Formula	Symmetry	System	Method	Remark	Result
PtS2	P-3m1	neutral Pt interstitial, 27-atom cell, S-rich	r2SCAN+rVV10	doubtful: it relaxed to a cell whose proportions differ from the given one's by over 8%	formation enthalpy 3.62 eV
ε-Bi2O3	Pccn	(001) surface, 8.4 Å film	PET-MAD-S 1.6 (machine-learned potential)	-	surface formation energy 1.00 J/m²
In3GaAlP5	R3m	Pb_{In} (site 3 of 3), doped with 11.1% lead	DFT (PBEsol)	doubtful	total spin moment ms of the cell 0.088 μB; largest atomic spin magnetic moment 0.010 μB
SnSi3	C2/m	(100) surface, 9.9 Å film, hydrogen-capped	rev-vdW-DF2	-	IP 4.86 eV
cubic SrTaO3	-	-	rev-vdW-DF2	doubtful	D(E) averaged from about 0.4 eV below to about 0.4 eV above EF 0.250 states/eV per atom
HfZr2TaS8	-	neutral v_{S} (site 2 of 4) in a sheet, simulation box of 24 atoms	DFT (PBE)	-	electron work function 5.21 eV
LiOH	P4/nmm	-	HSE06@PBE	-	calculated min. direct gap 5.964 eV
Hg2Zn3S5	R3m	-	Stillinger-Weber (force field)	-	elastic modulus C44 22.39 GPa; Poisson's ratio (Voigt–Reuss–Hill average) 0.355; aggregate compressional wave velocity VP 4.618 km/s; transverse acoustic velocity vT in polycrystalline form 2.192 km/s; elastic-constant Debye temperature TD 262.7 K
Co2AgCu (010)	Cm	film thickness 7.7 Å	DFT (PBEsol)	-	⟨dNN⟩ 2.383 angstrom; vertical distance between the film's topmost and bottommost nuclei 6.774 angstrom; closest atom–atom distance 2.268 angstrom
Ta2W2CN3	Cmm2	Hf_{W}, sublattice concentration 1/8	PET-MAD-S 1.6 (machine-learned potential)	-	substitution energy -3.10 eV
Nb2CAs MAX phase	P6_3/mmc	B_{C}, doped with 12.5% boron	r2SCAN meta-GGA	-	D(E) averaged from about 0.4 eV below to about 0.4 eV above EF 0.320 states/eV per atom
ferroelectric LiTaO3	R3c	Ti substituting for Ta, 1 in 8	DFT (PBEsol)	doubtful	total spin moment ms of the cell 0.999 μB; largest atomic spin magnetic moment 0.109 μB